Calculated properties

RbY2InS4 (rubidium yttrium indium sulfide) (No. 187) / r2SCAN+rVV10 / formation energy relative to the convex hull 34 meV/atom / energy of cohesion 4.96 eV per atom / density 4.03 g/cm³
Sr2PdPtO6 (strontium palladium platinum oxide) (No. 148) / r²SCAN / volume per atom 12.4 Å³/atom
CsAuUTe3 (Cmcm) / r2SCAN+rVV10 / effective mass of electrons along the crystallographic c axis 1.4 m0 / electron m* (∥ a) 1.9 m0
CsKCu2I4 (cesium potassium copper iodide) (No. 23) / r2SCAN+rVV10 shifted to the HSE06 gap / index of refraction for a-polarized light (589 nm) 1.96 / index of refraction along b at a wavelength of 589 nm 1.95 / refractive index along the c axis at 589 nm 1.96
Mg-Ag compound MgAg (No. 62) / r²SCAN / imaginary part of the dielectric constant due to interband transitions at 3 eV 6.9 / imaginary part of the dielectric constant due to interband transitions at 5 eV 2.3
Ga7Se10 (gallium selenide) (No. 155) / r2SCAN+rVV10 / incompressibility 29 GPa
Zr-Mn-Fe compound Zr2Mn3Fe (No. 5) / r²SCAN / elastic tensor component C11 182 GPa / elastic tensor component C12 52.1 GPa / elastic tensor component C13 35.1 GPa / elastic tensor component C22 159 GPa / elastic tensor component C23 44.0 GPa / elastic tensor component C33 197 GPa
Pd-Au-Bi compound Pd12Au3Bi (No. 123) / HSE / calculated VBM–CBM gap 0.00 eV
C18H12Cl4 (No. 14) / r2SCAN+rVV10 / formation energy relative to the convex hull 200 meV/atom / energy of cohesion 5.08 eV per atom / density 1.61 g/cm³
AgMnF6 (silver manganese fluoride) (No. 139) / r2SCAN+U / ⟨q_Bader⟩(Ag) 1.48 e / ⟨q_Bader⟩(Mn) 2.28 e / ⟨q_Bader⟩(F) -0.63 e
Ag-Au-Sn compound AgAu3Sn (No. 63) / r²SCAN / average Bader volume of Ag 16.4 Å^3 / average Bader volume of Au 20.3 Å^3 / average Bader volume of Sn 17.6 Å^3
RbKUBr6 (rubidium potassium uranium bromide) (No. 163) / HSE / maximum absolute local magnetic moment on U (atomic-sphere integration) 1.94 Bohr magnetons
K2IrAgH6 (potassium iridium silver hydride) (No. 164) / r²SCAN / formation energy relative to the convex hull 31 meV/atom / energy of cohesion 2.91 eV per atom / density 4.21 g/cm³ / formation energy E_f calculated with spin–orbit coupling (SOC) -0.342 eV per atom
Rb2LiSrCl5 (rubidium lithium strontium chloride) (No. 36) / r2SCAN+rVV10 / ΔHf -2.45 eV per atom
Na2Pd2USe4 (sodium palladium uranium selenide) (No. 12) / r²SCAN / magnetic moment 0.00 μ_B/atom
CuAuSbTe (R-3m) / r²SCAN / volume per atom 23.8 Å³/atom
Sr-Y-Ga compound SrYGa (No. 62) / r²SCAN / Vzz at the Sr nucleus -1.99 ×10²¹ V/m² / Sr quadrupolar asymmetry parameter ηQ 0.76 / modulus of the strontium nuclear quadrupole coupling e²Qq/h 14.7 MHz / position of the highest-frequency peak in the strontium NQR spectrum 2.33 MHz / Vzz at the Y nucleus 3.40 ×10²¹ V/m² / Y quadrupolar asymmetry parameter ηQ 0.03
Ca2Cu4Ga3Ge (P-4m2) / r²SCAN / reflectance (λ = 450 nm) 61 % / reflectance (λ = 550 nm) 72 % / reflectance (λ = 633 nm) 76 % / reflectance (λ = 650 nm) 76 %
C16H2Br2F10N4 (No. 2) / r2SCAN+rVV10 shifted to the HSE06 gap / refractive index in the long-wavelength limit 1.88 / electronic dielectric constant 3.54 / index of refraction at 589 nm 2.02 / long-wavelength Δn 0.633 / Δn at 589 nm 0.857 / Abbe coefficient 5.1
Mg4Ag3Al (P4/mmm) / r²SCAN / elastic tensor component C11 76.9 GPa / elastic tensor component C12 62.7 GPa / elastic tensor component C13 61.2 GPa / elastic tensor component C33 73.6 GPa / elastic tensor component C44 58.3 GPa / elastic tensor component C66 50.0 GPa
La-Ni-Rh compound La4NiRh (No. 11) / r²SCAN / closest La–Rh contact distance 2.73 Å / closest La–Ni contact distance 2.80 Å
Ba-Y-Ag-Bi compound Ba2YAg3Bi4 (No. 115) / r2SCAN+rVV10 / resistivity–mean free path product along the worst axis 91.1 ×10⁻¹⁶ Ω m²
BiAl2BO6 (No. 15) / r²SCAN / modulus of the aluminum nuclear quadrupole coupling e²Qq/h 11.5 MHz / position of the highest-frequency peak in the aluminum NQR spectrum 3.40 MHz / Vzz at the B nucleus -0.21 ×10²¹ V/m² / B quadrupolar asymmetry parameter ηQ 0.35 / modulus of the boron nuclear quadrupole coupling e²Qq/h 0.208 MHz / position of the highest-frequency peak in the boron NQR spectrum 0.106 MHz
Rb4Tl3AgBr8 (rubidium thallium silver bromide) (No. 166) / r2SCAN+rVV10 / average Bader volume of Rb 29.2 Å^3 / average Bader volume of Tl 33.0 Å^3 / average Bader volume of Ag 23.2 Å^3 / average Bader volume of Br 41.9 Å^3
LaScAs (lanthanum scandium arsenide) (No. 129) / r2SCAN+rVV10 / ΔHf -1.19 eV per atom
AlPS4 (No. 14) / HSE / calculated minimum vertical gap between the valence and conduction bands 3.45 eV / calculated Eg^SOC 3.43 eV
Hf2Fe5B4 (Fmmm) / r²SCAN / Vzz at the Hf nucleus 6.59 ×10²¹ V/m² / Hf quadrupolar asymmetry parameter ηQ 0.21 / modulus of the hafnium nuclear quadrupole coupling e²Qq/h 537 MHz / position of the highest-frequency peak in the hafnium NQR spectrum 115 MHz / Vzz at the B nucleus 1.27 ×10²¹ V/m² / B quadrupolar asymmetry parameter ηQ 0.73
Pb(NH3)2Br2 (No. 12) / r2SCAN shifted to the HSE06 gap with spin–orbit coupling / refractive index at 589 nm at 42° to the c axis 1.78 / index of refraction at 35° to the a-axis for a wavelength of 589 nm 2.00 / index of refraction along b at a wavelength of 589 nm 2.03
Y-Ru-Pd compound Y6RuPd5 (No. 65) / r²SCAN / 400–700 nm absorption cross section per volume of a sphere in water in the small-particle limit 28 μm²/μm³ / 700–1350 nm absorption cross section per volume of a sphere in water in the small-particle limit 7.3 μm²/μm³
Cs2PuI2Br4 (No. 12) / r2SCAN+U / modulus of the iodine nuclear quadrupole coupling e²Qq/h 302 MHz / position of the highest-frequency peak in the iodine NQR spectrum 90.3 MHz / Vzz at the Br nucleus 9.06 ×10²¹ V/m² / Br quadrupolar asymmetry parameter ηQ 0.16 / modulus of the bromine nuclear quadrupole coupling e²Qq/h 67.7 MHz / position of the highest-frequency peak in the bromine NQR spectrum 34.0 MHz
SnGeS2 (No. 26) / r2SCAN with spin–orbit coupling / spin splitting ΔEVB 0.00 meV / VB spin-splitting coefficient α 0.05 eV Å / conduction-band spin splitting 18 meV
Ba-Au-Al compound Ba2Au2Al (No. 12) / r²SCAN / colour parameter L* 80 / CIELAB a* (+ red, − green) -3 / CIELAB b* 8 / chroma (C*ab) 9